Simulation summary

Compound & Space group & Case & Method & Remark & Result \\
\hline
Ni2PdPt2 & C2/m & - & r2SCAN+SOC & - & orbital magnetic moment of nickel with spins along [0.51 0 1] 0.018 Bohr magnetons; orbital magnetic moment of palladium with spins along [0.51 0 1] 0.015 Bohr magnetons; orbital magnetic moment of platinum with spins along [0.51 0 1] 0.109 Bohr magnetons; μ_orb of Ni (spins ∥ b) 0.030 Bohr magnetons; μ_orb of Pd (spins ∥ b) 0.002 Bohr magnetons \\
V2Te2O7F2 & P-1 & at 300 K & r2SCAN+U+rVV10 & - & median relaxation time τ of the heat carriers in the direction of maximum thermal conductivity 5.8 ps \\
ordered Ga0.8Al0.2Sb & R3m & holes & HSE06+SOC & - & maximum S²σ/τ at 600 K for abs(S) ≥ 100 μV/K 11 ×10¹⁰ W/(m K² s) \\
Y3Au2 on β-Ga2O3(100) & - & - & r2SCAN meta-GGA & - & interface energy -3.65 J/m^2 \\
Fr2EuF4 & I4/mmm & - & r2SCAN+U & - & magnetic Curie temperature 1.4 K; T_ord (mean field) 2.6 K; Curie–Weiss θ 2.6 K; bandwidth of spin-wave excitations 0.37 meV; spin wave stiffness parameter D_sw 0.42 meV Å²; exchange stiffness coefficient 0.01 pJ/m \\
AcNiIrO6 & P312 & - & r2SCAN+U & - & ΔE_f -1.7 eV per atom \\
IrPdP & P4/nmm & - & r2SCAN meta-GGA & - & V_zz at the Ir nucleus 6.03 ×10²¹ V/m²; iridium electric field gradient (EFG) asymmetry parameter 0.00; magnitude of e²qQ/h at the Ir site 119 MHz; highest Ir NQR frequency 59.5 MHz \\
Cr2RuRh & Cm & - & r2SCAN+SOC & - & orbital magnetic moment of ruthenium with spins along [−0.81 0 1] 0.012 Bohr magnetons; orbital magnetic moment of rhodium with spins along [−0.81 0 1] -0.005 Bohr magnetons \\
SrZn2O3 & Immm & Co_Zn, growth conditions most conducive to defect formation & r2SCAN with HSE06 band edges & further charges may be stable & formation energy with the Fermi level at midgap 0.10 eV \\
ordered In0.5Ga0.5F3 & R-3 & holes & HSE06+SOC & The holes are so heavy that they may hop rather than move in bands, which the calculation assumes & Seebeck coefficient α for a doping density of 1e+18/cm³ at 900 K 921 μV/K; Seebeck coefficient α for a doping density of 1e+19/cm³ at 900 K 722 μV/K; Seebeck coefficient α for a doping density of 1e+20/cm³ at 900 K 524 μV/K; Seebeck coefficient α for a doping density of 1e+21/cm³ at 900 K 326 μV/K \\
RhS2 & Pa-3 & - & r2SCAN meta-GGA & - & Curie–Weiss θ 74 K \\
Fe3Al2Si & P63/mmc & - & r2SCAN+SOC & - & orbital contribution to the Fe magnetic moment with spins oriented along the c axis 0.051 Bohr magnetons; μ_orb of Fe (spins ∥ a) 0.043 Bohr magnetons \\
MgIr4B4 & P42/n & 193Ir Mössbauer resonance & r2SCAN meta-GGA & - & quadrupole splitting ΔE_Q of Ir 2.78 mm/s; V_zz at the Ir nucleus 17.7 ×10²¹ V/m²; iridium electric field gradient (EFG) asymmetry parameter 0.33 \\
AlTaO4 & Pbcn & W on Ta's site & r2SCAN with HSE06 band edges & - & zero-phonon transition energy for hole capture by the q = 0 defect 3.71 eV \\
SrGa2B2O7 & Cmcm & at 300 K & r2SCAN meta-GGA & - & phonon frequency at 50% of cumulative κ_lat (grain size 100 nm) 84 cm-1 \\
Cd4BeSe5 & I-4 & - & r2SCAN+rVV10 & - & Cd RMS displacement per axis at 0 K 0.047 Å; Be RMS displacement per axis at 0 K 0.071 Å; Se RMS displacement per axis at 0 K 0.044 Å \\
BiInS2 & R-3m & - & r2SCAN+rVV10 & - & V_zz at the S nucleus 0.16 ×10²¹ V/m²; magnitude of e²qQ/h at the S site 0.266 MHz; highest S NQR frequency 0.133 MHz \\
bixbyite indium sesquioxide & - & Fe_In, position 8a, x/a = 0, y/b = 0, z/c = 0 & r2SCAN with HSE06 band edges & - & zero-phonon transition energy for hole capture by the q = 0 defect 1.38 eV \\
PSe & C2/m & - & r2SCAN+rVV10 & - & P RMS displacement per axis at 0 K 0.056 Å; Se RMS displacement per axis at 0 K 0.052 Å \\
Ca3NiAu & C2/m & 197Au Mössbauer spectrum & r2SCAN meta-GGA & - & quadrupole splitting ΔE_Q of Au -1.50 mm/s; V_zz at the Au nucleus -13.7 ×10²¹ V/m²; gold electric field gradient (EFG) asymmetry parameter 0.45 \\
Mg8PdAu2 & Immm & - & r2SCAN meta-GGA & - & magnitude of e²qQ/h at the Au site 52.9 MHz; highest Au NQR frequency 29.7 MHz \\
Ti5WMn6 & Cmmm & - & r2SCAN meta-GGA & - & bandwidth of spin-wave excitations 407 meV \\
Au2CuGa & Amm2 & - & r2SCAN meta-GGA & - & V_zz at the Au nucleus -8.39 ×10²¹ V/m²; gold electric field gradient (EFG) asymmetry parameter 0.42; magnitude of e²qQ/h at the Au site 111 MHz; highest Au NQR frequency 57.1 MHz \\
TlPr(SO4)2 & R-3 & - & HSE06 hybrid DFT & 4f levels left out & computed band gap with SOC 6.25 eV; computed lowest direct bandgap including spin-orbit interaction 6.50 eV \\